When tetragonal RuSi$_{2}$ (No. 139) is calculated with GGA-PBEsol, the near-Fermi-level density of states (DOS, window half-width ≈ 0.2 eV) is 0.616 states/eV per atom and the average Fermi velocity is 4.897 10⁵ m/s.

When trigonal PbSnNSb (No. 156) (in the PbZrNSb lattice) is calculated with GGA-PBEsol, the near-Fermi-level density of states (DOS, window half-width ≈ 0.2 eV) is 0.332 states/eV per atom and the average Fermi velocity is 9.858 10⁵ m/s.

When a two-dimensional structure of HfZrSn$_{2}$Te$_{8}$ (+0.75% in-plane biaxial strain) is calculated with r²SCAN, the near-Fermi-level density of states (DOS, window half-width ≈ 0.2 eV) is 0.240 states/eV per atom, the ΔE vs. the undeformed cell is 0.829 meV per atom and the mean normal membrane stress (tension positive) is 0.430 N/m.

We ran DFT-LDA on La (Im-3m) (at 2 GPa) and found that its near-Fermi-level density of states (DOS, window half-width ≈ 0.2 eV) is 2.672 states/eV per atom and its average Fermi velocity is 3.412 10⁵ m/s.

We ran r²SCAN on tetragonal Rb$_{2}$AuInI$_{6}$ (No. 123) and found that its near-Fermi-level density of states (DOS, window half-width ≈ 0.2 eV) is 0.104 states/eV per atom.

We ran r²SCAN on orthorhombic NbWCN (No. 25) ((010) in-plane biaxial strain of -4.5%, no out-of-plane cell relaxation) and found that its near-Fermi-level density of states (DOS, window half-width ≈ 0.2 eV) is 0.100 states/eV per atom, its ΔE vs. the undeformed cell is 139.7 meV per atom and its avg. in-plane stress (+ = tension) is -51.21 GPa.

When hexagonal ordered ZnSe$_{0.5}$Te$_{0.5}$ (No. 187) (in the Fe$_{2}$SeTe lattice) is calculated with GGA-PBEsol (remark: doubtful), the near-Fermi-level density of states (DOS, window half-width ≈ 0.2 eV) is 0.123 states/eV per atom.

We ran GGA-PBEsol on tetragonal V$_{2}$Se$_{5}$ (No. 139) and found that its near-Fermi-level density of states (DOS, window half-width ≈ 0.2 eV) is 0.746 states/eV per atom, its elastic stiffness coefficient c$_{11}$ is 68.61 GPa, its elastic stiffness coefficient c$_{12}$ is 90.98 GPa, its elastic stiffness coefficient c$_{13}$ is 36.37 GPa, its elastic stiffness coefficient c$_{33}$ is 43.19 GPa and its elastic stiffness coefficient c$_{44}$ is 7.89 GPa.

When rhombohedral NaTiO$_{2}$ (No. 160) is calculated with r²SCAN, the near-Fermi-level density of states (DOS, window half-width ≈ 0.2 eV) is 0.486 states/eV per atom and the average Fermi velocity is 3.191 10⁵ m/s.

When tetragonal CaTiB$_{4}$C$_{4}$ (No. 83) (biaxial ε$_{∥}$ = -2%, (001) plane) is calculated with vdW-DF, the near-Fermi-level density of states (DOS, window half-width ≈ 0.2 eV) is 0.139 states/eV per atom.

We ran DFT-LDA on trigonal NaTi$_{2}$O$_{3}$ (No. 164) (uniaxially strained by -3.6% along [11$\bar{2}$0]) and found that its near-Fermi-level density of states (DOS, window half-width ≈ 0.2 eV) is 0.330 states/eV per atom.

When rhombohedral Co$_{3}$SeSn$_{2}$S (No. 160) is calculated with GGA-PBE, the near-Fermi-level density of states (DOS, window half-width ≈ 0.2 eV) is 0.480 states/eV per atom, the near-E$_{F}$ spin polarization is 59.23 % and the largest local spin magnetic moment μ$_{spin}$ is 0.349 μ_B.